Simulation summary

According to r²SCAN, titanium segregated at the Cu(001)∥TiN(001) coincidence interface (solute at an Cu site, 1.3 Å from the interface plane, 0.83 nm² of interface per solute atom, matching 13:9 surface unit cells, rotated 33.7°, TiN at 1.5% and 1.5% strain) (remark: not checked against measurements; an idealized interface, with no sites tried inside the TiN) has an E_seg relative to a substitutional site in bulk Cu (negative if bound) of -0.95 eV.
At the r²SCAN level, Ru at the coincidence interface of Cu(111) with Ti(0001) (one solute atom per 0.66 nm², matched at 4:3 surface cells, rotated by 30°, Ti strained by -0.6% and -0.6%) (remark: not checked against measurements; an idealized interface, with no sites tried inside the Ti) shows a solute segregation energy to the lowest-energy site from a substitutional site in bulk Cu (negative if bound) of -1.17 eV.
According to r²SCAN, Sn at the Cu(111)/N-terminated wurtzite AlN(0001̄) coincidence interface (solute occupying the most compressed Cu site, one per 0.72 nm², surface cells matched 13:9, rotated by 13.9°, AlN strained -2.2% and -2.2%) (remark: not checked against measurements; an idealized interface, with no sites tried inside the AlN) has an E_seg relative to a substitutional site in bulk Cu (negative if bound) of -0.84 eV.
According to GGA-PBEsol, Al at the Σ13 (431)[-111] symmetric tilt grain boundary in fcc Cu (one solute atom per 0.98 nm²) (remark: the same calculation in r2SCAN missed its lab check) has a solute segregation energy to the lowest-energy site from a substitutional site in bulk Cu (negative if bound) of -0.24 eV.
According to r²SCAN, In at the Cu(111)/TaN(0001) coincidence interface with N-terminated WC-type TaN (area per solute 0.66 nm², supercell with 4:3 surface cells, rotation angle 30°, in-plane strains in TaN of -0.6% and -0.6%) (remark: not checked against measurements; an idealized interface, with no sites tried inside the TaN) has a solute segregation energy to the lowest-energy site from a substitutional site in bulk Cu (negative if bound) of 0.01 eV.
At the r²SCAN level, Ag segregant at the coincidence interface between Cu(111) and β-Si₃N₄(0001) (solute occupying the most compressed Cu site, one per 0.50 nm², surface cells matched 9:1, rotated by 0°, Si₃N₄ strained -0.3% and -0.3%) (remark: not checked against measurements; an idealized interface, with no sites tried inside the Si3N4) shows an E_seg relative to a substitutional site in bulk Cu (negative if bound) of 0.02 eV.
At the r²SCAN+rVV10 level, Al at the coherent interface of Cu(111) with two sheets of h-BN (substituting on the most open Cu site, one solute atom per 0.66 nm², matched at 1:1 surface cells, rotated by 0°, BN strained by 0.7% and 0.7%) (remark: not checked against measurements; an idealized interface, with no sites tried inside the BN) shows an E_seg relative to a substitutional site in bulk Cu (negative if bound) of -0.09 eV.
At the r²SCAN level, Mg at the Cu(111)/α-quartz SiO₂(0001) coincidence interface with O-terminated SiO₂ (substituting for Cu 0.8 Å from the interface plane, towards the SiO2, one solute atom per 0.66 nm², matched at 4:1 surface cells, rotated by 0°, SiO2 strained by 2.8% and 2.8%) (remark: not checked against measurements; an idealized interface, with no sites tried inside the SiO2; the solute relaxes over 1 Å off that site) shows an E_seg relative to a substitutional site in bulk Cu (negative if bound) of -2.11 eV.